transition-state theory on rev-vdW-DF2//r²SCAN+rVV10 (no better than guessing on published processes) run on bare TiN(100) versus amorphous SiO2 with 4.1 OH per nm², initial uptake of tricarbonyl(cycloheptatriene)molybdenum after the inhibitor butylphosphonic acid (100 Pa; a full layer wherever it stays), precursor at 10 Pa (remark: this method missed its lab check on sticking probabilities; first steps on ideal surfaces, not a film's selectivity; one patch of a glass that a learned potential made; the slab has a lower form; this approach missed its lab check on selectivity; uptake on SiO2 is rough; uptake on TiN(100) is rough) finished: log10 of the uptake rate on TiN(100) over that on SiO2 (150 °C) = -93.0, log10 of the uptake rate on TiN(100) over that on SiO2 (250 °C) = -75.8, log10 of the uptake rate on TiN(100) over that on SiO2 (350 °C) = -64.0